Computed values

We ran DD-PBE0 on Li2CaPbCl6 [R3] and found that its computed largest energy gap near the Fermi level is 6.442 eV and its computed HOMO-LUMO gap is 6.442 eV.